Calculated properties

With r²SCAN, we obtain for cubic TiW$_{7}$ (Im$\bar{3}$m) a bulk modulus of 294 GPa.
With r2SCAN+rVV10, we obtain for tetragonal Ta$_{5}$Se$_{2}$ (I4/mmm) a bulk modulus of 90 GPa.
With r²SCAN, we obtain for the (112) surface of WCoB (Pnma) (no spin) a workfunction of 4.89 eV.
With r2SCAN, of the electrons alone, at long wavelengths, we obtain for MgTe2O5 (Pbcn) a Δn of 0.131 and a n of 2.037.
Calculations on chalcopyrite copper gallium telluride with r2SCAN+rVV10, harmonic yield a minimum r2SCAN phonon frequency at cell-doubling zone-boundary points (negative if imaginary) of 43 cm-1, a highest zone-centre mode frequency from r²SCAN, neglecting LO–TO splitting of 210 cm-1, a lowest Γ-point optical phonon frequency (r2SCAN, negative if imaginary) of 58 cm-1, a first moment of the normalized r2SCAN phonon density of states of 134 cm-1, an E$_{ZPE}$ (r2SCAN) of 24.9 meV atom⁻¹ and a r2SCAN ratio of the top to the bottom of the first phonon gap (1 if gapless) of 1.08.
With r²SCAN, we obtain for tetragonal magnesium germanium arsenide (I$\bar{4}$2d) a calculated E$_{g}$ (direct) of 1.22 eV.
With r²SCAN, we obtain for the (001) face of tetragonal Ti$_{2}$Bi (I4/mmm) a surface energy per unit area of 0.44 J/m².
Calculations on tetragonal ordered ZnTe$_{0.5}$Se$_{0.5}$ (P$\bar{4}$m2) (temperature: 300, grain: 1) with r2SCAN+rVV10 yield a κ$_{ph}$ ∥ c (300 K, BTE, r2SCAN) of 12.40 W m-1 K-1.
Calculations on triclinic Bi$_{3}$SbO$_{7}$ (P$\bar{1}$) with HSE06 with independent particles yield a HSE06 Abbe number of 22.1, an ion-clamped IPA dielectric constant computed on HSE06 bands of 4.82 and a HSE06 absorption coefficient at 248 nm of 25.27 per μm.
Calculations on hexagonal Fe$_{6}$Ge$_{2}$B (P$\bar{6}$2m) with r2SCAN, with independent particles yield a thin-film extinction coefficient (k) at λ = 248 nm of 1.99 and a film refractive index at 248 nm of 2.33.
With r²SCAN, we obtain for TiTa2C3 (P-3m1) a formation energy from the elements of -0.82 eV per atom.
With r2SCAN+rVV10, we obtain for the (100) face of orthorhombic SrO$_{3}$ (Aea2) an ionization potential (IP) of 4.32 eV.
Calculations on the (101) surface of In3VO7 (Cmcm) with r²SCAN (remark: may be polar) yield a surface energy per unit area of 1.08 J/m².
With r²SCAN, we obtain for the (100) face of zircon-type lutetium phosphate an ionization potential (IP) of 7.70 eV.
With vdW-DF3-opt2, we obtain for rhombohedral ordered Cs$_{0.5}$Na$_{0.5}$Cd (R3m) a formation energy from the elements of -0.07 eV per atom.
Calculations on monoclinic Li$_{2}$NiMn(PO$_{4}$)$_{2}$ (P2$_{1}$/m) with r2SCAN+U yield a maximum magnetic moment on an individual atom of 4.23 μ_B, a magnetic polarization J of 0.00 T and an energy of the lowest non-ferromagnetic order relative to the ferromagnetic state of -14 meV per magnetic atom.
With r²SCAN, we obtain for orthorhombic LuHf$_{5}$Si$_{4}$ (Amm2) a minimum eigenvalue of the electron-phonon resistivity tensor ρ$_{e}$-ph at room temperature of 47.82 μΩ cm, a ρ$_{max}$/ρ$_{min}$ over crystal directions of 1.14, a phonon-limited resistivity at 77 K from the Ziman formula (r2SCAN) of 8.90 μΩ cm, a r2SCAN phonon-limited TCR at room temperature of 0.364 % per K, an electron transport lifetime τ$_{tr}$ at room temperature (Drude model, r2SCAN) of 9.4 fs and a Drude plasma frequency calculated with r2SCAN of 3.17 eV.
Calculations on monoclinic SrLaMgTaO$_{6}$ (P2$_{1}$) with HSE yield a calculated E$_{g}$ (direct) of 5.98 eV, a ρ$_{calc}$ of 6.91 g/cm³ and an energy relative to competing phases of -12 meV atom⁻¹.
With r²SCAN, we obtain for hexagonal ordered Hf$_{0.125}$Zr$_{0.875}$ (P$\bar{6}$m2) an α$_{V}$/3 at room temperature (r2SCAN, full QHA) of 6.7 ppm/K, a fraction of the positive contribution to thermal expansion canceled by modes with negative Grüneisen parameters at room temperature (r2SCAN) of 0.00 % and a Young's modulus × (r2SCAN average linear CTE at room temperature)² of 4.8 J/(m³ K²).
Calculations on the (116) face of tetragonal TiCo$_{4}$Ga$_{3}$ (I4/mmm) with r²SCAN yield a workfunction of 4.44 eV.
Calculations on cubic YZr$_{3}$Ir$_{2}$ (Fd$\bar{3}$m) with r²SCAN yield a mean atomic volume of 21.6 A^3/atom.
Calculations on O3-NaScO$_{2}$ (R$\bar{3}$m) with DD-r2SCANH yield a calculated bandgap energy of 7.26 eV.
With Meep, on r2SCAN with the gap of HSE06, we obtain for ferroelectric lithium tantalate a 193 nm extinction ratio as a wire-grid polarizer of 36.9 dB and a transmission of the wire grid at 193 nm of 19 %.
With HSE, we obtain for orthorhombic CaBeO$_{2}$ (P2$_{1}$2$_{1}$2$_{1}$) (temperature: 300) a lattice thermal cond. κ$_{latt}$ ∥ c (T = 300 K, HSE06, Boltzmann eq.) of 4.53 W m-1 K-1 and a HSE06 gain in phonon thermal conductivity at room temperature on removing isotope scattering of 0.47 %.
Calculations on tetragonal Ag$_{2}$HgSiTe$_{4}$ (I$\bar{4}$2m) with HSE yield a calculated bandgap energy of 0.67 eV.
Calculations on the (101) face of monoclinic CuGa$_{3}$As$_{2}$Te$_{2}$ (C2) with r²SCAN yield an ionization potential (IP) of 5.05 eV.
With r²SCAN, we obtain for the (100) face of orthorhombic YPdAu$_{2}$ (Pmmn) a workfunction of 3.99 eV.
With r²SCAN, we obtain for tetragonal Ru$_{3}$ZnSi$_{2}$ (P4/mmm) a mean atomic volume of 12.7 A^3/atom.
Calculations on hexagonal La$_{4}$Pd$_{3}$Te (P6$_{3}$/mmc) with r2SCAN+rVV10 yield a ρ$_{calc}$ of 7.17 g/cm³, an energy relative to competing phases of 88 meV atom⁻¹, an E$_{coh}$ per atom of 5.08 eV per atom and an electronic density of states at the Fermi level N(E$_{F}$) of 0.30 per eV per atom.
With r²SCAN, we obtain for tetragonal MgGa$_{2}$GeN$_{4}$ (I$\bar{4}$2m) a formation energy from the elements of -0.67 eV per atom.
Calculations on the (010) face of orthorhombic Ca$_{2}$LaRh (Cmcm) with r²SCAN yield a workfunction of 2.90 eV.
With ensemble Monte Carlo (on r2SCAN's valleys corrected by HSE06), we obtain for Ag2BeSnS4 (I-4) (bands: hse06, direction: fastest, kelvin: 300, field: 20, length: 50) a mean electron velocity over the first 50 nm of travel (E = 20 kV/cm) of 0.70 10⁷ cm/s and a Monte Carlo electron mobility along the field of 530 cm²/Vs.